When STe₅ in No. 5 (temperature: 300) is calculated with r²SCAN+rVV10, the max. principal κ_L (300 K, BTE, r2SCAN) is 1.88 W/(m·K), the mean κ_lat at 300 K with no phonon–isotope scattering (r2SCAN phonon BTE) is 1.34 W/(m·K), the r2SCAN BTE 4ph share of heat-carrying phonon scattering at T = 300 K is 7.1 %, the thermal-conductivity-weighted median phonon mean free path at 300 K from r2SCAN BTE calculations is 22.6 nm, the lattice contribution to the thermal conductivity along a at 300 K (Boltzmann transport, r2SCAN functional) is 1.29 W/(m·K) and the b-axis κ_l at T = 300 K obtained by solving the BTE with the r²SCAN functional is 0.84 W/(m·K).

When Gd₂Si₂O₇ (gadolinium disilicate) in No. 12 (temperature: 300) is calculated with DFT (r2SCAN) (remark: without scattering by spins), the max. principal κ_L (300 K, BTE, r2SCAN) is 8.07 W/(m·K), the mean κ_lat at 300 K with no phonon–isotope scattering (r2SCAN phonon BTE) is 6.19 W/(m·K), the lattice contribution to the thermal conductivity along a at 300 K (Boltzmann transport, r2SCAN functional) is 8.05 W/(m·K), the b-axis κ_l at T = 300 K obtained by solving the BTE with the r²SCAN functional is 4.43 W/(m·K) and the r2SCAN BTE lattice thermal conductivity along c at 300 K is 5.97 W/(m·K).

When CdS₂Zn in No. 115 (temperature: 300) is calculated with r²SCAN+rVV10, the max. principal κ_L (300 K, BTE, r2SCAN) is 13.94 W/(m·K), the mean κ_lat at 300 K with no phonon–isotope scattering (r2SCAN phonon BTE) is 14.27 W/(m·K), the relative weight of four-phonon processes in the scattering of heat-conducting phonons at 300 K from r2SCAN with van der Waals interactions is 25 %, the thermal-conductivity-weighted median phonon mean free path at 300 K from r2SCAN BTE calculations is 140.2 nm, the lattice contribution to the thermal conductivity along a at 300 K (Boltzmann transport, r2SCAN functional) is 13.94 W/(m·K) and the b-axis κ_l at T = 300 K obtained by solving the BTE with the r²SCAN functional is 13.94 W/(m·K).

When orthorhombic zinc germanium dinitride (temperature: 300) is calculated with DFT (r2SCAN), the max. principal κ_L (300 K, BTE, r2SCAN) is 67.84 W/(m·K), the mean κ_lat at 300 K with no phonon–isotope scattering (r2SCAN phonon BTE) is 69.48 W/(m·K), the r2SCAN BTE 4ph share of heat-carrying phonon scattering at T = 300 K is 3.8 %, the thermal-conductivity-weighted median phonon mean free path at 300 K from r2SCAN BTE calculations is 460.4 nm, the lattice contribution to the thermal conductivity along a at 300 K (Boltzmann transport, r2SCAN functional) is 62.44 W/(m·K) and the b-axis κ_l at T = 300 K obtained by solving the BTE with the r²SCAN functional is 62.99 W/(m·K).